Simulation summary

AlCrW₂ in Immm, no. 71 | r²SCAN+SOC | mL(W) with spins along the a direction 0.000 μ_B | mL(Cr) with spins along the a direction 0.024 μ_B | mL(Al) with spins along the a direction -0.004 μ_B | orbital moment μL of W for spins parallel to the c axis -0.004 μ_B | orbital moment μL of Cr for spins parallel to the c axis 0.003 μ_B | orbital moment μL of Al for spins parallel to the c axis 0.000 μ_B
Co₂InSc in Pmma, no. 51 | r²SCAN+SOC | mL(Sc) with spins along the a direction -0.012 μ_B | Sc orbital moment for magnetization along the b axis -0.021 μ_B
AlCr₃ in Pm3̄n, no. 223 | r²SCAN+SOC | μ_orb of Cr (spins ∥ [1 1̄ 1̄]) -0.011 μ_B | μ_orb of Cr (spins ∥ [110]) -0.010 μ_B
SrFeRhGe2 in I-4m2 | r²SCAN+SOC | m_orb(Fe) for M ∥ [0.08 0 1] 0.042 μ_B | m_orb(Fe) for M ∥ [1 0 −0.01] 0.069 μ_B